1. Al-for-Hf substitution at the (100)-plane 180° ferroelectric domain wall in o-phase (Pca2_1) HfO2, with the tetragonal pattern reversed and the polar layers in register, charge -1, defect at (0, 0, 0) of the non-polar parent's cell, one defect per 51 Å² of wall, wall moving with oxygen crossing the cation plane: r2SCAN+rVV10 (remark: not checked against measurements) pristine-wall migration barrier for the same area of wall 0.097 eV
2. Mg in place of Ti paired with a vacancy of O at the 180° domain wall on (100) in tetragonal PbTiO3, with a and b clamped to SrTiO3, charge 0, defect at (0.5, 0.5, 0.5) and (0.5, 0.5, 0) of the non-polar parent's cell, one defect per 65 Å² of wall, wall moving held flat: r2SCAN+rVV10 (remark: not checked against measurements) pristine-wall migration barrier for the same area of wall 0.317 eV
3. tetragonal PbTiO3 with N replacing O at the 180° domain wall on (100), epitaxially strained to SrTiO3 (a and b fixed), charge state q = -1, defect at fractional coordinates (0, 0.5, 0.5) of the non-polar parent cell, one defect per 65 Å² of wall, planar wall motion: r2SCAN on r2SCAN+rVV10 geometries (remark: not checked against measurements) pristine-wall migration barrier for the same area of wall 0.331 eV
4. Sc in place of Al paired with a vacancy of N at the 180° domain wall on (10-10) in wurtzite AlN, the zigzag inversion boundary IDB*, charge +1, defect at (0.333, 0.667, 0) and (-0.333, 0.333, 0) of the non-polar parent's cell, one defect per 93 Å² of wall, wall moving held flat: r2SCAN+rVV10 (remark: not checked against measurements) pristine-wall migration barrier for the same area of wall 3.109 eV
5. a vacancy of O at the 180° domain wall on (11-20) in R3c LiNbO3, the Y wall, charge +2, defect at (0.25, 0.625, 0.875) of the non-polar parent's rhombohedral cell, one defect per 82 Å² of wall: r2SCAN+rVV10 (remark: not checked against measurements) pristine-wall migration barrier for the same area of wall 0.212 eV
6. Sr substituting for Al at the 180° domain wall on (11-20) in wurtzite AlN, armchair domain wall, defect charge -1, wall area per defect 107 Å², moving as a flat plane: HSE06 on r2SCAN+rVV10 geometries (remark: not checked against measurements) pristine-wall migration barrier for the same area of wall 2.017 eV
7. a vacancy of O at the 180° domain wall on (010) in polar orthorhombic (Pca21) HfO2, with the tetragonal pattern reversed and the polar layers in register, which is locally Pbca, charge +2, defect at (0.25, 0.75, 0.25) of the non-polar parent's cell, 3-fold O site, one defect per 106 Å² of wall, wall moving with oxygen crossing the cation plane: PBEsol on r2SCAN+rVV10 geometries (remark: not checked against measurements) pristine-wall migration barrier for the same area of wall 1.488 eV
8. a proton bound to O at the head-to-tail 90° domain wall on (011) in polar orthorhombic (Pca21) HfO2, a twin that exchanges b and c, by the operation (a,c,b), charge +1, defect at (0.25, 0.75, 0.25) of the non-polar parent's cell, O site 3-fold in one domain and 4-fold in the other, one defect per 74 Å² of wall, wall moving with oxygen staying in its cation tetrahedron: PBEsol on r2SCAN+rVV10 geometries (remark: not checked against measurements) pristine-wall migration barrier for the same area of wall 0.079 eV
9. Gd-for-Zr substitution at the (100)-plane 180° ferroelectric domain wall in o-phase (Pca2_1) ZrO2, with the tetragonal pattern reversed and the polar layers in register, charge -1, defect at (0, 0, 0) of the non-polar parent's cell, one defect per 51 Å² of wall, wall moving with oxygen crossing the cation plane: PBEsol on r2SCAN+rVV10 geometries (remark: not checked against measurements) pristine-wall migration barrier for the same area of wall 0.086 eV
10. Y in place of Hf paired with a vacancy of O at the 180° domain wall on (100) in polar orthorhombic (Pca21) HfO2, with the tetragonal pattern kept and the polar layers in register, charge +1, defect at (0.5, 0, 0.5) and (0.25, -0.25, 0.75) of the non-polar parent's cell, 3-fold O site, one defect per 51 Å² of wall, wall moving with oxygen staying in its cation tetrahedron: r2SCAN on r2SCAN+rVV10 geometries (remark: not checked against measurements; depends on the cell's width) pristine-wall migration barrier for the same area of wall 0.321 eV
11. aluminum vacancy located in the (10-10) 180° domain wall of wurtzite-structure AlN, IDB*-type inversion domain wall (zigzag), defect in the -3 charge state, areal defect density 1/93 Å⁻², flat-wall migration: r2SCAN+rVV10 (remark: not checked against measurements) pristine-wall migration barrier for the same area of wall 3.109 eV
12. Sr-for-Hf substitution at the (010)-plane 180° ferroelectric domain wall in o-phase (Pca2_1) HfO2, Pbca-type wall (tetragonal X_2⁻ mode changes sign, polar layers in register), net charge -2, defect at fractional position (0, 0, 0) of the nonpolar parent, wall area 53 Å² per defect, wall migration by the shift-across path (O crosses the cation plane): LDA on r2SCAN+rVV10 geometries (remark: not checked against measurements) pristine-wall migration barrier for the same area of wall 0.840 eV
13. Y-for-Zr substitution at the (010)-plane 180° ferroelectric domain wall in o-phase (Pca2_1) ZrO2, tetragonal motif maintained across the boundary, polar layers not offset, defect with charge -1 at (0, 0, 0) in the paraelectric parent cell, 54 Å² of boundary per defect, boundary motion via O ions shifting inside their own cation tetrahedra: r2SCAN on r2SCAN+rVV10 geometries (remark: not checked against measurements) pristine-wall migration barrier for the same area of wall 0.056 eV
14. V_Al–O_N at the 180° (21-30) DW in w-AlN, an IDB* broken by a kink at every 2.5 cells, which steps forward by shifting these kinks along, carrying one defect of charge -2 on every 82 Å² of wall, placed at (0.333, 0.667, 0) and (-0.333, 0.333, 0) in the cell of the non-polar parent: HSE06 on r2SCAN+rVV10 geometries (remark: not checked against measurements) pristine-wall migration barrier for the same area of wall 1.011 eV
15. Al substituting for Hf paired with an O vacancy at the 180° domain wall on (010) in polar orthorhombic (Pca2₁) Hf0.5Zr0.5O2, for a complex in the +1 charge state at (0, 0, 0) and (-0.25, -0.25, -0.25) of the nonpolar parent cell, one per 53 Å² of wall, 3-fold oxygen site, cation layers alternating along c, tetragonal distortion inverted, polar layers in registry, Pbca-like wall advancing as O moves through the cation plane: HSE06 on r2SCAN+rVV10 geometries (remark: not checked against measurements) pristine-wall migration barrier for the same area of wall 0.849 eV
16. La-for-Hf substitution at the (010)-plane 180° ferroelectric domain wall in o-phase (Pca2_1) HfO2, Pbca-type wall (tetragonal X_2⁻ mode changes sign, polar layers in register), net charge -1, defect at fractional position (0, 0, 0) of the nonpolar parent, wall area 53 Å² per defect, wall migration by the shift-across path (O crosses the cation plane): HSE06 on r2SCAN+rVV10 geometries (remark: not checked against measurements) pristine-wall migration barrier for the same area of wall 0.930 eV
17. substitutional N atom occupying the O site at the (011) wall between head-to-tail 90° domains in polar orthorhombic HfO2 (Pca21), a twin that exchanges b and c, by the operation (a,c,b), charge -1, defect at (0.25, 0.75, 0.75) of the non-polar parent's cell, 3-fold O site, one defect per 74 Å² of wall, wall moving with oxygen staying in its cation tetrahedron: HSE06 on r2SCAN+rVV10 geometries (remark: not checked against measurements) pristine-wall migration barrier for the same area of wall 0.060 eV
18. La in place of Hf at the head-to-tail 90° domain wall on (011) in polar orthorhombic (Pca21) Hf0.5Zr0.5O2, a twin that exchanges b and c, by the operation (a,c,b), cations ordered in planes that alternate along a, charge -1, defect at (0, 0, 0) of the non-polar parent's cell, one defect per 75 Å² of wall, wall moving with oxygen staying in its cation tetrahedron: HSE06 on r2SCAN+rVV10 geometries (remark: not checked against measurements) pristine-wall migration barrier for the same area of wall 0.041 eV
19. Bi-on-Pb substitution at the (101) wall between head-to-tail 90° domains in tetragonal PbTiO3, DW area 89 Å² per defect, defect charge state +1, frac. coords. (0, 0, 0) in the nonpolar parent cell: PBEsol on r2SCAN+rVV10 geometries (remark: not checked against measurements; a lower bound) pristine-wall migration barrier for the same area of wall 0.047 eV
20. Ga-for-Zr substitution at the (010)-plane 180° ferroelectric domain wall in o-phase (Pca2_1) ZrO2, Pbca-type wall (tetragonal X_2⁻ mode changes sign, polar layers in register), net charge -1, defect at fractional position (0, 0, 0) of the nonpolar parent, wall area 54 Å² per defect, wall migration by the shift-across path (O crosses the cation plane): PBEsol on r2SCAN+rVV10 geometries (remark: not checked against measurements) pristine-wall migration barrier for the same area of wall 0.650 eV
21. vacancy of O at the head-to-tail 90° domain wall on (101) in tetragonal PbTiO3, DW area 89 Å² per defect, defect charge state +2, frac. coords. (0, 0.5, 0.5) in the nonpolar parent cell: r2SCAN on r2SCAN+rVV10 geometries (remark: not checked against measurements; a lower bound) pristine-wall migration barrier for the same area of wall 0.047 eV
22. V_O point defect at the 180° DW on (100) in o-Hf0.5Zr0.5O2 (Pca2_1), with tetragonal displacements continuing across the wall and no slip of the polar layers, alternating cation planes normal to c, charge state +2, 3-fold coordinated oxygen site at (0.25, 0.75, 0.25) in reduced coordinates of the nonpolar parent, 51 Å² of wall per defect, wall motion keeping oxygen in its tetrahedral cation cage: HSE06 on r2SCAN+rVV10 geometries (remark: not checked against measurements; depends on the cell's width) pristine-wall migration barrier for the same area of wall 0.297 eV
23. Y in place of Hf at the 180° domain wall on (100) in polar orthorhombic (Pca21) Hf0.5Zr0.5O2, with the tetragonal pattern kept and the polar layers in register, cations ordered in planes that alternate along c, charge -1, defect at (0, 0, 0) of the non-polar parent's cell, one defect per 51 Å² of wall, wall moving with oxygen staying in its cation tetrahedron: LDA on r2SCAN+rVV10 geometries (remark: not checked against measurements; depends on the cell's width) pristine-wall migration barrier for the same area of wall 0.293 eV
24. F-for-O substitution at the (010)-plane 180° ferroelectric domain wall in o-phase (Pca2_1) Hf0.5Zr0.5O2, opposite sign of tetragonal distortion in the two domains, no polar-layer offset, local Pbca structure, cations layered along [001], defect of charge +1 at fractional coordinates (0.25, 0.75, 0.25) of the paraelectric parent, 3-coordinated oxygen site, wall area 53 Å² per defect, oxygen crosses the cation plane as the wall moves: r2SCAN+rVV10 (remark: not checked against measurements) pristine-wall migration barrier for the same area of wall 0.743 eV
25. La substituting for Zr paired with an O vacancy at the 180° domain wall on (010) in polar orthorhombic (Pca2₁) ZrO2, Pbca-type wall reversing the tetragonal pattern but keeping polar-layer registry, q = +1 complex involving a 3-coordinate O site, at (0, 0, 0) and (-0.25, -0.25, -0.25) in the paraelectric parent cell, one per 54 Å² of wall, switching path with O going through the cation plane: r2SCAN on r2SCAN+rVV10 geometries (remark: not checked against measurements) pristine-wall migration barrier for the same area of wall 0.688 eV
26. Sc-for-Hf substitution at the (010)-plane 180° ferroelectric domain wall in o-phase (Pca2_1) Hf0.5Zr0.5O2, wall propagation with O ions staying in their original cation tetrahedra, tetragonal pattern conserved, in-register polar layers, layer-by-layer cation alternation along the c axis, defect in charge state -1 at (0, 0, 0) of the nonpolar parent phase's cell, 1 defect per 53 Å² of domain wall: LDA on r2SCAN+rVV10 geometries (remark: not checked against measurements) pristine-wall migration barrier for the same area of wall 0.080 eV
27. Zr substituting for Al at the 180° domain wall on (11-20) in wurtzite AlN, armchair domain wall, defect charge +1, wall area per defect 107 Å², moving as a flat plane: r2SCAN+rVV10 (remark: not checked against measurements) pristine-wall migration barrier for the same area of wall 2.042 eV
28. C in place of N at the 180° domain wall on (10-10) in wurtzite AlN, the zigzag inversion boundary IDB*, at +2% biaxial strain across the polar axis, charge -1, one defect per 93 Å² of wall, wall moving held flat: HSE06 on r2SCAN+rVV10 geometries (remark: not checked against measurements) pristine-wall migration barrier for the same area of wall 2.491 eV
29. Ca in place of Al at the 180° domain wall on (11-20) in wurtzite AlN, the armchair inversion boundary, charge -1, one defect per 107 Å² of wall, wall moving held flat: r2SCAN on r2SCAN+rVV10 geometries (remark: not checked against measurements) pristine-wall migration barrier for the same area of wall 2.048 eV
30. Na in place of Ba at the 180° domain wall on (100) in tetragonal BaTiO3, with a and b clamped to SrTiO3, charge -1, defect at (0, 0, 0) of the non-polar parent's cell, one defect per 65 Å² of wall, wall moving held flat: r2SCAN+rVV10 (remark: not checked against measurements) pristine-wall migration barrier for the same area of wall 0.296 eV
31. wurtzite AlN with a proton bonded to N at its 180° (10-10) domain wall, IDB*-type inversion domain wall (zigzag), defect in the +1 charge state, areal defect density 1/185 Å⁻², flat-wall migration: HSE06 on r2SCAN+rVV10 geometries (remark: not checked against measurements) pristine-wall migration barrier for the same area of wall 5.947 eV
32. Mg substituting for Al at the 180° domain wall on (21-30) in wurtzite AlN, IDB* with kinks 2.5 u.c. apart, migration step = shift of the existing kinks, q = -1, A_wall = 82 Å² per defect: PBEsol on r2SCAN+rVV10 geometries (remark: not checked against measurements) pristine-wall migration barrier for the same area of wall 0.940 eV